Simulation summary

Zr3In on Cd2SeTe(001) | r²SCAN | areal energy density of the interface -0.54 J/m²
AuCu3 on Si(001) | r²SCAN | areal energy density of the interface 0.71 J/m²
YTe contact on β-Ga2O3(001) | r²SCAN | areal energy density of the interface -3.94 J/m²
ScPd2Ga on GaAs(001) | r²SCAN | areal energy density of the interface 0.73 J/m²
ZrNi2Si2 contact on GaN(000-1) | r²SCAN | areal energy density of the interface 0.61 J/m²
Rh3Te2 contact on 4H-SiC(000-1) | r²SCAN | areal energy density of the interface 0.70 J/m²
ScRu contact on AlGaN2(0001) | r²SCAN | areal energy density of the interface 0.42 J/m²
ScSi contact on GaN(10-10) | r²SCAN | areal energy density of the interface 0.33 J/m²
TiIr3 on diamond(001) | r²SCAN | areal energy density of the interface 3.96 J/m²
Y2Au contact on Ga2AsSb(110) | r²SCAN | areal energy density of the interface -1.21 J/m²
MoSi2 contact on GaSb(001) | r²SCAN | areal energy density of the interface 2.00 J/m²
Zn contact on SiGe(110) | r²SCAN | areal energy density of the interface 0.84 J/m²